Calculated properties

Pt₂GaSbS₂ (space group P2₁), gap: G0W0, wavelength: 248, thickness: 500 by r2SCAN with independent particles and G0W0's gap, at long wavelengths => long-wave refractive index by independent particles 4.13, long-wave birefringence by independent particles 0.158
Ti₃O₄ (space group I4₁md) by r2SCAN+U => theoretical least direct gap 0.63 eV
K2NaNi3H9 (space group R-3m) by r²SCAN (remark: without scattering by spins) => lattice thermal conductivity along a at 300 K by the Boltzmann equation in r2SCAN 6.51 W/(m K), lattice thermal conductivity along b at 300 K by the Boltzmann equation in r2SCAN 6.51 W/(m K), lattice thermal conductivity along c at 300 K by the Boltzmann equation in r2SCAN 12.15 W/(m K), mean lattice thermal conductivity with one isotope of each element at 300 K by the Boltzmann equation in r2SCAN 8.70 W/(m K), lattice thermal conductivity in its best direction at 300 K by the Boltzmann equation in r2SCAN 12.15 W/(m K)
AlRhO₃ (space group R3m), temperature: 300 by HSE06 => lattice thermal conductivity in its best direction at 300 K by the Boltzmann equation in HSE06 118.01 W/(m K), mean lattice thermal conductivity with one isotope of each element at 300 K by the Boltzmann equation in HSE06 94.58 W/(m K), share of the heat-carrying phonons' scattering that is by four-phonon collisions at 300 K by the Boltzmann equation in HSE06 2.1 %, free path beyond which half of the heat is carried at 300 K by the Boltzmann equation in HSE06 119.4 nm, lattice thermal conductivity along a at 300 K by the Boltzmann equation in HSE06 118.01 W/(m K), lattice thermal conductivity along b at 300 K by the Boltzmann equation in HSE06 118.01 W/(m K)
InAl₃Sb₄ (space group P4̄3m) by a thermal average over PBEsol's bands (fitted to HSE06's, with spin-orbit coupling) => holes' conductivity mass on HSE06's bands 0.401 mₑ
CaTi₂O₅(001) surface (space group Pmmn) by r²SCAN => surface energy 0.84 J/m2
ZnBeTe2 (space group I-42d) by QSGW with the vertex => band gap by QSGW with the vertex 3.26 eV, least direct gap by QSGW with the vertex 3.34 eV
VNiH₃ (space group Cmcm), nonmagnetic calculation by r²SCAN => volume 6.5 Å³/atom
Ti5V2O13 (space group P-1), temperature: 300 by Boltzmann equation in r2SCAN+U => mean width of the phonons, as a share of their frequency, in r2SCAN+U at 300 K 3.0 %, share of the lattice thermal conductivity that is tunnelling between modes at 300 K by the Boltzmann equation in r2SCAN+U 21.94 %
LiNb8O10 (space group I41/amd) by r2SCAN, intrinsic part, bands filled at 300 K => spin Hall conductivity in r2SCAN with the spin along its own flow 137 ħ/e S/cm, spin Hall conductivity in r2SCAN 56 ħ/e S/cm
Lu₆WO₁₂ (space group P2₁/c) by r²SCAN => volume 12.9 Å³/atom
spinel ZnCo₂O₄ by r2SCAN+U => bulk modulus 229 GPa
ZrTi4C5 (space group R-3m) by r²SCAN => density 5.30 g/cm³, energy above competing phases 46 meV/atom, cohesive energy 7.19 eV/atom, states at Fermi level 0.13 per eV per atom
BiScO₃ (space group R3̄), carriers: electrons by HSE06 with spin-orbit coupling where it matters, at 300 K => density-of-states mass of the electrons in HSE06 1.53 mₑ
Be₂B₃C₂N₇ (space group P1) by rev-vdW-DF2 => volume 9.0 Å³/atom
LiCuO2 (space group C2/m) by r2SCAN+U => density 4.59 g/cm³, energy above competing phases 17 meV/atom
BaPb₄Se₅(001) surface (space group I4/m) by r2SCAN+rVV10 => ionization potential 4.54 eV
ZnAlGe₅P₃ (space group Imm2) by r²SCAN => density 4.28 g/cm³, energy above competing phases 57 meV/atom, cohesive energy 3.67 eV/atom
Mg₃Pt₄In₈ (space group Pm3̄m) by r2SCAN+rVV10 => width of the hyperbolic range of photon energy 0.00 eV, chroma C* 2, lightness L* 81, redness a* 1, yellowness b* -1, least plasma energy over polarisations 5.45 eV
Ta2V4O9 (space group Pbcn) by r2SCAN+U => formation energy -2.68 eV/atom
Pb₂TiO₄ (space group P4₂/mbc) by HSE06 => volume 16.3 Å³/atom
MgPd₂Ag (space group I4/mmm), spin-orbit: if heavy by phonons alone in r2SCAN, at 300 K => phonon-limited resistivity at 300 K in r2SCAN, with any correction for spin-orbit coupling 3.14 μΩ cm, mean free path of electrons at 300 K in r2SCAN, with any correction for spin-orbit coupling 40.1 nm
PNS (space group P212121) by r2SCAN+D4 => volume 16.6 Å³/atom
K₂HgZn₂GeTe₆ (space group C2/c) by r2SCAN+rVV10 => shear modulus 9 GPa, Young's modulus 24 GPa